Calculated properties

r2SCAN run on Hf3W on amorphous HfSiO4 (remark: a learned potential made the glass) finished: work function of the parted electrode = 3.379 eV, unrelaxed work of separation = 2.895 J/m²
r2SCAN run on film of crystalline Pt3W on a-Al2O3, interfacial oxygen 7 nm⁻² (remark: a learned potential made the glass) finished: work function of the parted electrode = 6.362 eV, unrelaxed work of separation = 2.589 J/m²
r2SCAN run on film of Ni3Zr on a-Al2O3 (remark: a learned potential made the glass) finished: work function of the parted electrode = 3.648 eV, unrelaxed work of separation = 2.112 J/m²
r2SCAN run on film of crystalline Ti3Pt on a-HfO2, interfacial oxygen 2 nm⁻² (remark: a learned potential made the glass) finished: work function of the parted electrode = 3.891 eV, unrelaxed work of separation = 4.227 J/m²
r2SCAN run on film of largely disordered Ni3Tl on a-HfO2, interfacial oxygen 2 nm⁻² (remark: a learned potential made the glass) finished: work function of the parted electrode = 4.508 eV, unrelaxed work of separation = 1.627 J/m²
r2SCAN run on crystalline IrZn on amorphous ZrO2 with 4.5 O/nm² between them (remark: a learned potential made the glass) finished: work function of the parted electrode = 5.471 eV, unrelaxed work of separation = 2.329 J/m²
r2SCAN run on film of La on a-HfSiO4 (remark: a learned potential made the glass) finished: work function of the parted electrode = 2.680 eV
r2SCAN run on film of Cu on a-ZrO2 (remark: a learned potential made the glass) finished: work function of the parted electrode = 4.326 eV, unrelaxed work of separation = 1.180 J/m²
r2SCAN run on film of largely disordered HfPt on a-Al2O3, interfacial oxygen 7 nm⁻² (remark: a learned potential made the glass) finished: work function of the parted electrode = 4.676 eV
r2SCAN run on crystalline Ti3TaN4 on amorphous HfSiO4 with 2 O/nm² between them (remark: a learned potential made the glass) finished: work function of the parted electrode = 4.511 eV, unrelaxed work of separation = 2.147 J/m²
r2SCAN run on film of crystalline Ta3V on a-Al2O3, interfacial oxygen 7 nm⁻² (remark: a learned potential made the glass) finished: work function of the parted electrode = 4.669 eV, unrelaxed work of separation = 1.559 J/m²
r2SCAN run on film of crystalline AuMo on a-HfO2, interfacial oxygen 2 nm⁻² (remark: a learned potential made the glass) finished: work function of the parted electrode = 5.105 eV, unrelaxed work of separation = 2.278 J/m²
r2SCAN run on film of crystalline NiRu on a-Al2O3, interfacial oxygen 2 nm⁻² (remark: a learned potential made the glass) finished: work function of the parted electrode = 5.534 eV, unrelaxed work of separation = 1.670 J/m²
r2SCAN run on film of crystalline Ir3Ni on a-Al2O3, interfacial oxygen 4.5 nm⁻² (remark: a learned potential made the glass) finished: work function of the parted electrode = 6.030 eV, unrelaxed work of separation = 1.421 J/m²
r2SCAN run on film of largely disordered Ni3Cd on a-Al2O3, interfacial oxygen 2 nm⁻² (remark: a learned potential made the glass) finished: work function of the parted electrode = 4.773 eV, unrelaxed work of separation = 2.141 J/m²
r2SCAN run on crystalline Ni3Al on amorphous ZrO2 with 7 O/nm² between them (remark: a learned potential made the glass) finished: work function of the parted electrode = 5.583 eV, unrelaxed work of separation = 3.901 J/m²
r2SCAN run on film of crystalline Hf3WC4 on a-HfO2 (remark: a learned potential made the glass) finished: work function of the parted electrode = 3.288 eV, unrelaxed work of separation = 2.149 J/m²
r2SCAN run on film of crystalline V3MoN4 on a-HfO2, interfacial oxygen 2 nm⁻² (remark: a learned potential made the glass) finished: work function of the parted electrode = 4.897 eV, unrelaxed work of separation = 3.028 J/m²
r2SCAN run on film of crystalline Ir3Re on a-Al2O3 (remark: a learned potential made the glass) finished: work function of the parted electrode = 5.450 eV, unrelaxed work of separation = 1.516 J/m²
r2SCAN run on film of Mn3Ni on a-HfO2 (remark: a learned potential made the glass) finished: work function of the parted electrode = 4.308 eV, unrelaxed work of separation = 2.562 J/m²
r2SCAN run on film of crystalline WZrC2 on a-Al2O3 (remark: a learned potential made the glass) finished: work function of the parted electrode = 3.404 eV, unrelaxed work of separation = 1.471 J/m²
r2SCAN run on crystalline MoC on amorphous Al2O3 with 4.5 O/nm² between them (remark: a learned potential made the glass) finished: work function of the parted electrode = 5.239 eV
r2SCAN run on film of crystalline Ti3YC4 on a-Al2O3 (remark: a learned potential made the glass) finished: work function of the parted electrode = 4.088 eV, unrelaxed work of separation = 3.973 J/m²
r2SCAN run on film of largely disordered LuTa on a-HfO2, interfacial oxygen 2 nm⁻² (remark: a learned potential made the glass) finished: work function of the parted electrode = 3.528 eV, unrelaxed work of separation = 4.699 J/m²